First-principles data

compound; space group; method; result
Rb2GaB5O10·4H2O; C2221; r2SCAN; volume 12 Å³ per atom
Sr6BiSe4; Cmcm, #63; r²SCAN+rVV10; states at the Fermi level 0.026 per eV per atom